DFT results

Calculations on a (001)-oriented surface of merwinite (tricalcium magnesium disilicate) with DFT-r2SCAN yield a surface formation energy of 1.2 J/m2.
With DFT-r2SCAN, we obtain for TaMn2Pt9 [P4/mmm] a magnetic moment of 0.8 μ_B/atom.
Calculations on Zn3Al2Te6 [#146] with r2SCAN+rVV10 yield a formation enthalpy of -0.5 eV per atom.
Calculations on LaIn2Bi2 [Cmcm] with r2SCAN+rVV10 yield a formation enthalpy of -0.5 eV per atom.
Calculations on Fe4Ni15Si [#123] with DFT-r2SCAN yield a formation enthalpy of -0.2 eV per atom.
With DFT-r2SCAN, we obtain for MgRuO4 [Cmcm] a rigidity modulus of 35 GPa and an E-modulus of 87 GPa.
With r2SCAN+rVV10, we obtain for Sr3SnCl8 [#139] a mean atomic volume of 28 Å^3/atom.
With DFT-r2SCAN, we obtain for Ba5SiO4Cl6 [#15] a density of 4.12 g/cm^3, a signed distance to the hull of all other phases (positive above) of -9 meV atom⁻¹ and a cohesive energy of the solid of 5.22 eV per atom.
With DFT-r2SCAN, we obtain for Li7TaO6 [#146] a formation enthalpy of -2.4 eV per atom.
Calculations on Rb6O2Te [#225] with DFT-r2SCAN yield a bulk modulus K of 17 GPa.
With DFT-r2SCAN, we obtain for LiTlO2 [#141] a mean atomic volume of 12 Å^3/atom.
With DFT-r2SCAN, we obtain for Sm2MgRh2 [Immm] (remark: 4f moments left out) a magnetic moment of 0.0 μ_B/atom.